Computed values

Compound  Space group  System  Theory  net spin moment [Bohr magnetons per atom]
PdRuF6  P312  -  GGA-PBEsol  0.1
Ca2NiO3F  P4/nmm, No. 129  -  GGA-PBEsol  0.1
Mn2Co21B6  Fm-3m, No. 225  -  r²SCAN  1.2
manganese tetraboride (MnB4)  Pnnm, No. 58  uniaxial [001] strain of -0.75%  r²SCAN  0.1